| crystal | case | method | remark | spacing between cation layers 1 and 2 (counted from the polarization's positive face) [Å] | spacing between cation layers 2 and 3 (counted from the polarization's positive face) [Å] |
|---|---|---|---|---|---|
| free-standing HfO2 slab (parent phase: polar orthorhombic Pca21, orientation: (001), cation layers: 3) | P along [001], double-sided H2O adsorption (2 per face) with 1 H⁺ removed at P+ and re-adsorbed at P−, all per 26 Å² cell | r2SCAN+rVV10 | not checked against measurements | 2.522 | 2.500 |